Computed values

We ran r2SCANh on CaTi2SnO6 (Amm2) and found that its calculated band gap Eg is 2.7 eV.

When Ta3Al (Cmcm) is calculated with r2SCAN meta-GGA, the G is 82 GPa and the Young's modulus is 215 GPa.

We ran harmonic phonons in HSE06 (as a correction to r2SCAN's) on Ca4Nb2O9 (P-3c1) and found that its 1D u_rms (O, 298 K, HSE06) is 0.085 Å and its phonon band centre ωav of O at the HSE06 level is 420 cm^-1.

We ran r2SCAN meta-GGA on CaYAl4 (F-43m) and found that its signed spin polarisation of the current (majority +, minority −) is 0.00 %, its minimum plasma energy ħω_p over all directions is 4.33 eV, its maximum directional plasma frequency ωp,max is 4.33 eV, its resistivity–MFP product is 15.6 10⁻¹⁶ Ω m², its ρλ along the best axis is 15.6 10⁻¹⁶ Ω m² and its ρλ figure of merit along the least favorable axis is 15.6 10⁻¹⁶ Ω m².

We ran HSE06 hybrid DFT on AgCd2AlSe4 (I-42m) and found that its calculated band gap Eg is 1.8 eV.

When Na2CuAs (Cmcm) is calculated with r2SCAN meta-GGA, the volume per atom is 21 Å³/atom.

We ran optB86b-vdW on RhIr2Te6 (C2/m) and found that its formation energy from the elements is -0.3 eV per atom.

We ran r2SCAN meta-GGA on Nd3PS3 (R3c) and found that its density ρ is 5.77 g/cm³ and its energy above the convex hull of competing phases is 16 meV per atom.

We ran a photodiode's simulation (drift-diffusion, with HSE06's gap and AMSET on r2SCAN's bands) on CaAl2Ge2O8 (P-3) and found that its QE at 193 nm is 97 %.

When the Sr3AgZn (10-1) surface (P2_1/m) is calculated with DFT (PBEsol), the surface energy per unit area is 0.5 J/m².

When AgGaTeSe (I2_12_12_1) is calculated with HSE06 hybrid DFT, the calculated band gap Eg is 1.3 eV.

When the ErMnAl (013) surface (Imma) is calculated with r2SCAN meta-GGA, the work function φ is 3.8 eV.

We ran HSE06 hybrid DFT on BaYCuS3 (Cmcm) and found that its volume per atom is 23 Å³/atom.

We ran r2SCAN meta-GGA on Nb4BeC2 (P-3m1) and found that its formation energy from the elements is -0.4 eV per atom.

When ordered InAs0.25P0.75 (P-43m) is calculated with HSE06 hybrid DFT, the magnetization M is 0.0 μB per atom.

When Bi3SbTe6 (P21/m) is calculated with r2SCAN+rVV10, the formation energy from the elements is -0.2 eV per atom.